Simulation summary

N_O-N_O in alpha-quartz silica (P3221, no. 154) (charge +1, spin 1/2, about C1 symmetry, nucleus: N with 1 N at 1.38 Å and 2 Si at 1.81 to 1.87 Å, part of the defect and with the most spin) was studied in r²SCAN on HSE06 geometries, where its quadrupole coupling eQVzz/h of ¹⁴N equals 4.00 MHz and its net spin on the atom (in its Voronoi cell) equals 0.452 electrons.
Within r²SCAN+rVV10, a free-standing (-111) film of 5 cation layers cut from monoclinic (P21/c) HfO2 (with 2 × (O replaced by 2 F) on each face per 44 Å² cell) (remark: not checked against measurements; the k-mesh can miss a band edge) is found to have an electron affinity (from the bulk band edge, mean of both faces) of 3.76 eV.
Within rev-vdW-DF2, Ti(CH3CH(CH3)O)4(NH2) adsorbed on N/Ti-terminated TiN(100) is found to have a net Bader charge on the adsorbate of -1.05 e, a work function change on adsorption (one adsorbate per 1.34 nm²) of -0.29 eV and a highest harmonic wavenumber of the adsorbate of 3454 cm-1.
Within ωB97M-V//ωB97X-D3(BJ), gaseous MoCp2(NH2) (name: amidobis(cyclopentadienyl)molybdenum) is found to have a Mo 4d share of the orbital emptied by vertical ionization of 60 %, a N 2p share of the orbital emptied by vertical ionization of 21 %, a C 2p share of the orbital emptied by vertical ionization of 17 % and a root-mean-square radius of the orbital emptied by vertical ionization of 1.7 Å.
Within r²SCAN+rVV10, initially bare Si(100), with buckled dimers (p(2×2)), after adsorbing 6.8 HBr per nm² (1.18 nm² cell) (remark: a rebuilt layer, which a real surface needn't reach; from a provisional projection) is found to have a mean H-Si ICOHP (added H bonded to 1 Si) of -6.17 eV and a mean H-Si bond order ICOBI (added H bonded to 1 Si) of 0.91.
A Zn atom (bonded to 4 O; 3.67 Å from the defect) at an O vacancy (charge +2; the missing O was bonded to 3 In and 1 Ga; nearest metals Ga at 1.6 Å, In at 2.1 Å, In at 2.5 Å, In at 2.8 Å and In at 3.3 Å) in amorphous oxide with a metal composition of In:Ga:Zn = 4:1:1 was studied in r2SCAN (remark: not checked against measurements; a learned potential made the glass; without the cell's charged background, about 0.2 eV higher per unit of positive charge; with the core hole its sign may differ), where its initial-state Zn 1s binding-energy shift (relative to its element's mean in the defect-free film) equals 0.17 eV and its initial-state Zn 1s binding-energy shift (relative to the same atom without the defect) equals 0.45 eV.
The etch step *Ru + *F → RuF(g) (the Ru is an adatom, and takes F from the terrace) on F-covered Ru(0001) (1.0 F atoms per nm² on the terrace) (1.01 nm^2 surface supercell) was studied in RPBE//r²SCAN+rVV10 (remark: not checked against measurements; its electronic state is in doubt; the saddle may be that of another motion), where its activation barrier equals 0.08 eV and its reverse barrier (from the adsorbed products) equals -0.02 eV.
An O atom (of a hydroxyl; neighbours Zn at 1.98 Å (which has 3 O), In at 2.18 Å (5 O), Zn at 2.21 Å (5 O); H at 1.012 Å; 1.01 Å from the defect) at an O vacancy holding two H (charge +2; as one H on metal and a hydroxyl; the missing O was bonded to 1 In and 3 Zn; nearest metals Zn at 1.9 Å, Zn at 1.9 Å, In at 2.4 Å, Zn at 2.5 Å and Zn at 3.0 Å) in amorphous InZnO_x (In/Zn = 1/3) was studied in r²SCAN ΔSCF (remark: a learned potential made the glass; without the cell's charged background, about 0.2 eV higher per unit of positive charge), where its core-level O 1s binding-energy shift (relative to its element's mean in the defect-free film) equals 1.31 eV.
The reaction HfCp2Me2 → Hf(C5H5)2Me* + Me* (HfCp2Me2 = bis(cyclopentadienyl)dimethylhafnium) at a full inhibitor layer of butanal (bound by butanal → C4H7O* + ½ H2; 4.0 per nm²), less one molecule per cell, on W (110), bare (simulation cell cross-section 1.48 nm²) was studied in r²SCAN+rVV10 (remark: not checked against measurements; a higher saddle may lie on the way; from a constrained structure, not a true saddle; other bonds change too; the inhibitors move aside, over an unknown barrier; the top may be a constrained point on the way into the layer), where its transition-state energy (relative to the separated reactants) equals -0.40 eV and its shift of the transition-state energy by the inhibitor (inhibited less uninhibited surface, each at its best site) equals 2.00 eV.
Within transition-state theory on rev-vdW-DF2//r²SCAN+rVV10, the reaction Ru(EtCp)2 → C14H17Ru* + H* (by C-H scission; Ru(EtCp)2 = bis(ethylcyclopentadienyl)ruthenium) at a full inhibitor layer of methanethiol (bound by MeSH → CH3S* + ½ H2; 6.1 per nm²) on Cu (111), bare (supercell area 1.48 nm², p_gas = 10 Pa) (remark: not checked against measurements; an unconfirmed saddle; with estimated vibrations) is found to have a Arrhenius activation energy of the reaction from the adsorbed state (250 °C) of 2.00 eV, a log10 of the rate constant of the reaction from the adsorbed state in s⁻¹ (250 °C) of -5.4 and a log10 of the reaction probability per collision (250 °C) of -18.0.
Within HSE06 on r²SCAN geometries, an In atom (neighbours O at 2.05, 2.11, 2.12, 2.27 and 2.33 Å; nearest metal Zn at 3.10 Å; 2.47 Å from the defect) at interstitial H (charge 0; as H on metal; nearest metals Zn at 1.8 Å, Zn at 2.4 Å, Ga at 2.4 Å, In at 2.5 Å and In at 2.9 Å) in a-InGaZnO4 (remark: a learned potential made the glass; this method's Ga and In couplings were 30 to 70% too small in two measured radicals; the isotropic part lacks core polarization; this form is never the stable one in HSE06) is found to have an isotropic ¹¹⁵In hyperfine coupling of -96.0 MHz, a principal ¹¹⁵In hyperfine value (smallest in size) of -89.0 MHz, a principal ¹¹⁵In hyperfine value (middle in size) of -99.0 MHz and a principal ¹¹⁵In hyperfine value (largest in size) of -101 MHz.
the surface reaction CH2OH* → HCHO* + H* on the Si-terminated MnP-type RhSi(011) surface (axes b < a < c) was studied in harmonic transition-state theory on rev-vdW-DF2 (remark: this method missed its lab check on barriers), where its log10 of the forward rate constant in s⁻¹ (200 °C) equals 6.3, its log10 of the forward rate constant in s⁻¹ (300 °C) equals 7.2, its log10 of the forward rate constant in s⁻¹ (400 °C) equals 7.9 and its log10 of the backward rate constant in s⁻¹ (300 °C, per site at unit coverages) equals 3.5.
the hcp Ru(0001) / Pd3Si-terminated Fe2P-type Pd2Si(0001) junction (listed from the bottom up, matched at 16:3 surface cells, strained by up to 1.8%, each crystal's close-packed rows turned from the last one's by 21°) was studied in PBEsol + Landauer transport (remark: the same calculation in r2SCAN missed its lab check on sharp joins of pure metals; an idealized interface; may not be converged), where its specific resistance equals 2.49 fΩ m², its mean electron reflection probability (incident from the lower Ru) equals 84.2 %, its mean electron reflection probability (incident from the upper Pd2Si) equals 45.5 % and its Landauer conductance per area equals 0.2607 ×10¹⁵ S/m².
B1-phase Al0.67Sc0.33N with Lu occupying 4.17% of cation sites (stress-free, Al30Sc16Lu2N48 SQS supercell, one configuration) was studied in r2SCAN (remark: the same calculation in r2SCAN+rVV10 missed its lab check), where its energy relative to the wurtzite phase equals 158.5 meV per formula unit.
Within ωB97X-D3(BJ), the transition state of the gas-phase silylation IrCl(CO)3 + SiH4 → Ir(SiH3)(CO)3 + HCl (singlet path, step 1 of 2) is found to have a Ir-Cl distance (bond that the reaction breaks) of 2.42 Å, a Ir-Cl Mayer bond order (bond that the reaction breaks) of 0.65, a H-Si distance (bond that the reaction breaks) of 1.62 Å, a H-Si Mayer bond order (bond that the reaction breaks) of 0.70, a Ir-Si distance (bond that the reaction forms) of 2.59 Å and a Ir-Si Mayer bond order (bond that the reaction forms) of 0.39.
The etch step (*Ge)2(*GeCl)GeCl + HCl(g) → (*Ge)2GeCl2 + *GeHCl (HCl breaking the Ge-Ge dimer bond) on (2×1) Ge(100) with Cl on every dimer atom, one each (1.28 nm^2 surface supercell) was studied in rev-vdW-DF2//r²SCAN+rVV10 (remark: r2SCAN+rVV10 missed its lab check on barriers), where its activation barrier (from the adsorbed state) equals 1.37 eV, its transition-state energy (relative to the separated reactants) equals 1.23 eV, its reverse barrier equals 1.01 eV and its overall barrier (largest rise from any state to a later one) equals 1.37 eV.
The antiphase boundary on (110) in ZnTe (F-43m) (after sliding sideways from the ideal structure, repeated every 30 Å) was studied in HSE06 on r²SCAN geometries (remark: not checked against measurements), where its calculated band gap narrowing equals 1.087 eV, its valence band edge relative to the perfect crystal's equals 0.598 eV, its conduction band edge relative to the perfect crystal's equals -0.490 eV and its calculated band gap without the fault equals 2.238 eV.
a single Co adatom on In-substituted Mo(110) (In in 1/4 of the top layer) was studied in RPBE (remark: not checked against measurements; the added element's arrangement is assumed), where its hopping diffusion barrier in the easiest direction equals 1.056 eV.
Within r2SCAN, GaN (P63mc) (wurtzite structure, under a constant hydrostatic pressure of 8 GPa, in tension along [0001], other stresses relaxed, stress and strain counted from the hydrostatic state) (remark: on a k-mesh that may miss the band edges) is found to have a calculated band gap (at 12.5% tensile strain) of 1.06 eV, a calculated band gap (at 15% tensile strain) of 0.81 eV, a calculated band gap (at 15.8% tensile strain) of 0.76 eV, a calculated band gap (at 17.5% tensile strain) of 0.70 eV and a calculated band gap (at 20% tensile strain) of 0.90 eV.
Within r2SCAN, epsilon-AuSn2 (structure optimized with r2SCAN, axes chosen so that c > b > a) is found to have a ballistic conductance per area (across the (111) plane) of 0.297 ×10¹⁵ S/m².
Within ωB97M-V//ωB97X-D3(BJ), the ligand-exchange reaction CpNi(allyl) + AlH3 → CpNiH + AlH2(CH2CHCH2) in the gas phase (remark: not checked against measurements) is found to have a reaction enthalpy at 298 K of 69.2 kJ/mol, a Gibbs energy of reaction at 100 °C and 1 bar of 47.1 kJ/mol, a Gibbs energy of reaction at 200 °C and 1 bar of 41.0 kJ/mol, a Gibbs energy of reaction at 300 °C and 1 bar of 34.8 kJ/mol and a Gibbs energy of reaction at 400 °C and 1 bar of 28.5 kJ/mol.
the reaction cyclo[C(CHCH3)CHCHCHCH]* → cyclo[C(CHCH2)CHCHCHCH]* + H* on Al/Ir-terminated IrAl(110) was studied in r²SCAN+rVV10//rev-vdW-DF2 (remark: the same calculation in rev-vdW-DF2 missed its lab check), where its activation barrier from the adsorbed reactant equals 0.47 eV and its energy of the transition state relative to the gas-phase reactant equals -2.34 eV.
Within ωB97M-V/SMD//B3LYP-D4, the aqueous cleavage of the Si-N bond of Si(OH)2-NH in the ring Si(OH)2NH(SiH2NH)2 (a cluster model of silicon nitride) by acid hydrolysis with H3O⁺ (3 further explicit waters, etchant at 1 mol/L, associative path) (remark: this method missed its lab check; ωB97M-V's Si-N barriers are far below those from measured etch rates) is found to have a Gibbs energy barrier at 25 °C (largest rise from the reactants or any minimum reached first) of 44.9 kJ/mol, a log10 of the Eyring rate per bond in s⁻¹ (25 °C, 1 mol/L of etchant) of 4.9 and a log10 of the second-order Eyring rate constant per bond in L mol⁻¹ s⁻¹ (25 °C, dilute limit) of 4.9.
Within binary-encounter-Bethe (BEB) theory on Hartree-Fock orbitals with an ωB97M-V threshold, gaseous AuI2 (name: gold diiodide) (remark: not checked against measurements; Hartree-Fock's electronic state may differ from DFT's) is found to have a total electron-impact ionization cross section at 10 eV of 0.219 Å², a total electron-impact ionization cross section at 12 eV of 1.25 Å², a total electron-impact ionization cross section at 15 eV of 3.73 Å², a total electron-impact ionization cross section at 20 eV of 7.48 Å², a total electron-impact ionization cross section at 30 eV of 11.9 Å² and a total electron-impact ionization cross section at 50 eV of 14.7 Å².
Within ωB97X-D3(BJ), gaseous CrO2⁺ (doublet, cation of: chromium dioxide) is found to have a harmonic wavenumber (mode 1 of 3 in ascending order) of 395 cm-1, a harmonic wavenumber (mode 2 of 3 in ascending order) of 1012 cm-1 and a harmonic wavenumber (mode 3 of 3 in ascending order) of 1030 cm-1.
Within HSE06 (partly with r²SCAN force constants) + T-matrix and Boltzmann transport, Ba on Al's site in α-Al2O3 (R-3c) (charge -1, Ba relaxed off the site, no free-carrier scattering, 1e20 defects/cm³, averaged over directions) (remark: the same calculation in r2SCAN missed its lab check on dopants that give free carriers; the defect's scattering is probably a little low) is found to have a lattice thermal conductivity at 300 K (free paths limited by boundaries to 20 nm) of 9.74 W/(m K), a lattice thermal conductivity at 300 K (free paths limited by boundaries to 100 nm) of 14.4 W/(m K) and a lattice thermal conductivity at 300 K (free paths limited by boundaries to 1000 nm) of 20.3 W/(m K).
Within PBEsol, monoclinic P21/c Hf0.5Zr0.5O2 with 12.5% cation-site Ga doping and 3.12% of O sites vacant for charge compensation (epitaxially strained to the (001) plane of the polar phase at +2% biaxial strain, in its own lowest-energy orientation, single Hf14Zr14Ga4O62 SQS) (remark: not checked against measurements) is found to have a mean static permittivity (at fixed strain) of 18.9, a static permittivity normal to the film (at fixed strain, with its long axis in the film's plane and its twofold axis in the film's plane) of 20.9, a mean optical permittivity of 4.98, a lowest principal static permittivity (at fixed strain) of 16.8, a middle principal static permittivity (at fixed strain) of 18.9 and a highest principal static permittivity (at fixed strain) of 20.9.
The reaction O-H* + AlMe2Cl → O-AlMeCl* + CH4 (first ligand exchange) on hydroxylated hexagonal La2O3(0001), with 10.0 OH per nm² (1.20 nm² cell) was studied in ωB97M-V//r²SCAN+rVV10 (remark: r2SCAN+rVV10 missed its lab check on barriers; a higher saddle may lie on the way; a lower path may exist), where its activation barrier (from the adsorbed state) equals 1.03 eV, its transition-state energy (relative to the separated reactants) equals -1.76 eV and its reverse barrier (from the adsorbed products) equals 2.12 eV.
Within r2SCAN, Ir (Fm-3m) (under a constant hydrostatic pressure of 8 GPa, in tension along [100], other stresses relaxed, stress and strain counted from the hydrostatic state) is found to have a distance between the Ir-Ir neighbours that the load stretches most (at 0% tensile strain) of 2.700 Å, a distance between the Ir-Ir neighbours that the load stretches most (at 1% tensile strain) of 2.709 Å, a distance between the Ir-Ir neighbours that the load stretches most (at 2.5% tensile strain) of 2.725 Å, a distance between the Ir-Ir neighbours that the load stretches most (at 5% tensile strain) of 2.751 Å, a distance between the Ir-Ir neighbours that the load stretches most (at 7.5% tensile strain) of 2.779 Å and a distance between the Ir-Ir neighbours that the load stretches most (at 10% tensile strain) of 2.808 Å.
A Ga atom (bonded to 4 O; to 5 O without the defect; 3.83 Å from the defect) at interstitial H (charge -1; as a hydroxyl; nearest metals Zn at 2.5 Å, Zn at 2.5 Å, Zn at 2.6 Å, In at 2.7 Å and In at 2.7 Å) in amorphous oxide with a metal composition of In:Ga:Zn = 2:1:3 was studied in r2SCAN (remark: such values missed their lab check; a learned potential made the glass; metals trap two of the electrons, and in HSE06 such forms are almost never as stable as charge +1; includes a lasting rearrangement of the glass), where its quadrupole coupling C_Q of ⁷¹Ga equals -23.2 MHz and its field-gradient asymmetry η equals 0.81.
Sn substituting for Ti at the 180° domain wall on (100) in tetragonal BaTiO3 (biaxially clamped to SrTiO3 along a and b, defect charge state 0, located at (0.5, 0.5, 0.5) of the paraelectric parent cell, periodic wall area 65 Å² per defect, wall moved without bending) was studied in r²SCAN+rVV10 (remark: not checked against measurements; the defect partly reverses its neighbours), where its barrier for the wall to step through the defect (easier direction) equals 0.154 eV, its barrier for the wall to step through the defect (harder direction) equals 0.154 eV, its highest overall climb for the wall to pass the defect (easier direction) equals 0.329 eV and its highest overall climb for the wall to pass the defect (harder direction) equals 0.329 eV.
Within B2GP-PLYP-D3(BJ)//ωB97X-D3(BJ), gaseous TiF (name: titanium monofluoride) (remark: the doublet is spin-contaminated, so the true gap may differ much) is found to have an electronic energy of the doublet relative to the quartet of 0.41 eV.